First-principles data

compound & system & functional & remark & relaxation volume (charge +4, Fermi level at the valence band top) [Å³] & relaxation volume (charge +4, Fermi level at the conduction band bottom) [Å³] \\
\hline
β-SiC & tin interstitial, in the lowest-lying minimum on its diffusion path & DFT (r2SCAN) & a rival form or path lies close; not checked against measurements & 20.0 & 18.2 \\